With r2SCAN + T-matrix and Boltzmann transport, we obtain for a Mn substitutional on C in 4H-silicon carbide (P6₃mc) (polytype 4H, k site, charge state +2, 3 unpaired e⁻, off-site Mn_i-V_C-like configuration, carrier scattering excluded, N_def = 1E20/cm³, 300 K, single-mode RTA) (remark: this method missed its lab check on dopants that give free carriers; the defect's scattering is probably a little low; leaves out scattering by the defect's spin or reorientation) a cut-off frequency below which phonon modes account for 50% of the lattice heat conduction of 2.1 THz and a MFP below which phonons contribute 50% of the lattice thermal conductivity of 2100 nm.